First-principles data

With r2SCAN, we obtain for a neutral Cd vacancy (5-fold site) in monoclinic CdZnGeO4 (Cm, no. 8) (calculated in a cell of 28 atoms) a cell spin magnetic moment of 2 Bohr magnetons and a largest on-site spin moment of 0.430 Bohr magnetons.

With r2SCAN+D3(BJ), we obtain for O-site Si in orthorhombic AgNCO (Cmcm, no. 63) (1 out of 8) a cell spin magnetic moment of 2 Bohr magnetons and a largest on-site spin moment of 0.168 Bohr magnetons.

Calculations on orthorhombic Au6InSn3 (Cmc2_1, no. 36) with optB88-vdW (remark: doubtful: it includes the strain energy of another functional's geometry) yield a formation energy of 0.0 eV per atom.

Calculations on Sb substituting for P (site 3 of 5) in Nb8As3P5 (Pmm2) (20% Sb) with HSE06 yield a density of states within about 0.4 eV of the Fermi energy of 0.202 states/eV per atom.

With PBEsol+SOC, we obtain for a (10-10)-oriented film of Y3Ni2CuAl3 (film thickness ~12 Å, plane indexed on the ordered lattice) a density of states within about 0.2 eV of the Fermi energy of 0.801 states/eV per atom.

Calculations on Nb-site Al in L10 NbIr (x_Al = 6.25%) with HSE06 yield a density of states within about 0.4 eV of the Fermi energy of 0.619 states/eV per atom.

Calculations on FeSeO (P21/c) with OFR2 (remark: doubtful: it includes the strain energy of another functional's geometry) yield a formation energy of -0.6 eV per atom.

Calculations on Bi substituting for Pb (next to 6 Te) in Pb3Sn3SeTe5 (P2/m) (1 in 6) with BEEF-vdW yield a substitutional energy of 1.0 eV.

Calculations on Ir-site Ru in tetragonal ZrTaIr2 (P4/mmm, no. 123) (1 out of 16) with r2SCAN yield a cell parameter a of 3.002 Å, a lattice parameter c of 7.476 Å, a doped-site bond distance d_avg, averaged over the 12 nearest neighbours of 2.886 Å and a ΔV_atom/V_atom of 0.211 %.

With PET-MAD-S 1.6 (machine-learned potential), we obtain for Ir substituting for Cu (site 2 of 2) in Cu3AsSe4 (I-42m) (1 in 12) a substitutional energy of 1.2 eV.

With SOGGA, we obtain for a (100)-oriented tetragonal Co4Ni5 surface (I4/mmm, no. 139) (11.0 Å thick film) a total magnetic moment per atom of 1.1 μB per atom.

Calculations on Nb-site Ga (4-fold site) in tetragonal Nb3Si2 (P4/mbm, no. 127) (1 out of 18) with AM05 (remark: doubtful: it includes the strain energy of another functional's geometry) yield a substitutional energy of 0.9 eV.

Calculations on ScPbIO6 (P312) with r2SCAN yield a cell parameter a of 5.379 Å, a lattice parameter c of 5.266 Å, a calculated density of 5.978 g/cm^3, an average nearest-neighbor distance of 1.986 Å and a min. internuclear distance of 1.885 Å.

Calculations on a neutral Zn vacancy in tetragonal MgLaZnIn2 (I-4m2, no. 119) (calculated in a cell of 25 atoms) with HSE06 yield a density of states within about 0.4 eV of the Fermi energy of 0.360 states/eV per atom.

With PET-OMat-S (machine-learned potential), we obtain for Ni substituting for Rh (site 1 of 2) in Ti6Rh7Al16 (Fm-3m) (1 in 7) a substitutional energy of 0.6 eV.

With mBEEF, we obtain for a (110)-oriented tetragonal MgY2Au surface (P4/mmm, no. 123) (10.4 Å thick film) a density of states within about 0.2 eV of the Fermi energy of 0.808 states/eV per atom.

With PBEsol, we obtain for rhombohedral In3Al2N4As (R3m, no. 160) a density of states within about 0.2 eV of the Fermi energy of 0.054 states/eV per atom, a G_VRH of 42.88 GPa, a Young's modulus (Voigt–Reuss–Hill average) of 115.2 GPa, a second-order elastic constant C11 of 184.6 GPa, a second-order elastic constant C12 of 93.78 GPa and a second-order elastic constant C13 of 78.09 GPa.

Calculations on a (100)-oriented tetragonal ordered Cd0.2Zn0.8Se0.8Te0.2 surface (I-4m2, no. 119) (6.2 Å thick film) with HSE06 yield an E_vac − E_VBM of 5.8 eV.

With HSE06, we obtain for a (010) film of HgGa2Se2 (about 9 Å thick ({11-20} on the underlying hexagonal axes), with Te for the outermost Se) a computed energy gap of 1.2 eV.

With BEEF-vdW, we obtain for a (001)-oriented monoclinic Sc3Ag2Ga4 surface (C2/m, no. 12) (21.8 Å thick film) a density of states within about 0.2 eV of the Fermi energy of 0.571 states/eV per atom.

Calculations on a (0001)-oriented rhombohedral Ta2Mo3 surface (R-3m, no. 166) (9.3 Å thick film) with AM05 (remark: doubtful: it includes the strain energy of another functional's geometry) yield a surface formation energy of 3.8 J/m2.

Calculations on trigonal Ni2AuInSb (P3m1, no. 156) with PBEsol (remark: without LO-TO splitting) yield a highest Γ-point phonon frequency of 240 1/cm.

Calculations on a (10-10)-oriented hexagonal magnesium silicide surface (P-62m, no. 189) (6.1 Å thick film) with LDA (remark: doubtful: it includes the strain energy of another functional's geometry) yield a surface formation energy of 1.0 J/m2.

With SG4, we obtain for a neutral N vacancy in Ca2IrCuN (P4/mmm) (30-atom cell, from the pure elements) (remark: doubtful: it includes the strain energy of another functional's geometry) a ΔEf of 2.9 eV.